First-principles data

[HSE] monoclinic HfO2 in #14, carbon-copper pair (C_O–Cu_i) (remark: the host may rearrange around C_O–Cu_i(+4); a level of C_O–Cu_i may be missing): net spin moment at charge +4 = 1 μB
[HSE] theta-Al2O3, silicon-for-aluminum substitution: net spin moment at charge +1 = 0 μB, net spin moment at charge -1 = 0 μB
[HSE] Si, indium-indium pair (In_Si–In_Si): net spin moment at charge 0 = 0 μB, net spin moment at charge -1 = 1 μB
[HSE] monoclinic ZrO2, lanthanum-vacancy pair (La_Zr–V_O): net spin moment at charge +2 = 1 μB, net spin moment at charge +1 = 0 μB, net spin moment at charge 0 = 1 μB, net spin moment at charge -1 = 0 μB, net spin moment at charge -2 = 1 μB
[HSE] AlN, gallium-hafnium pair (Ga_Al–Hf_Al): net spin moment at charge +1 = 0 μB, net spin moment at charge 0 = 1 μB, net spin moment at charge -1 = 0 μB
[HSE] InGaZnO4 in #10, magnesium-vacancy pair (Mg_Zn–V_Zn), an ordered alloy (remark: the host may rearrange around Mg_Zn–v_Zn(+1); a lower state of Mg_Zn–v_Zn(+1) may be missing): net spin moment at charge +1 = 1 μB
[HSE] 4H-SiC in P63mc, B on C's site next to interstitial H: net spin moment at charge 0 = 0 μB, net spin moment at charge -2 = 0 μB
[HSE] GaN, oxygen-oxygen pair (O_N–O_N): net spin moment at charge +2 = 0 μB, net spin moment at charge 0 = 0 μB